With GGA-PBEsol, we obtain for interstitial B at the coincidence interface of tetragonal MoSi2(110) with bcc Ta(110) (one solute atom per 1.06 nm², matched at 3:7 surface cells, rotated by 24.7°, Ta strained by 1.4% and -3.1%) (remark: not checked against measurements; an idealized interface, with no sites tried inside the Ta) an energy of the solute at its most stable segregation site minus that at an interstitial site in bulk MoSi₂ of -2.17 eV.